DFT results

At the r²SCAN+U level, Sr$_2$Mn$_2$O$_5$ (Pbam) shows a modulus of rigidity of 81.1 GPa, a Young's modulus (Y) of 199 GPa, a Poisson ratio (ν) of 0.23, a D$_{calc}$ of 5.35 g/cm^3, a bulk modulus under hydrostatic loading of 119 GPa and a universal anisotropy of 0.18.
According to DFT-r2SCAN, TaAu$_3$ (P$\bar{6}$m2) has a bulk resistivity times mean free path along the axis where the product is largest of 14.4 ×10⁻¹⁶ Ω m².
According to r²SCAN+rVV10, Hf$_3$ZrSe$_8$ (R$\bar{3}$m) has an electron effective mass of 0.49 mₑ.
At the r²SCAN+rVV10 level, TeSe$_2$ (R$\bar{3}$m) shows an electron effective mass of 0.16 mₑ.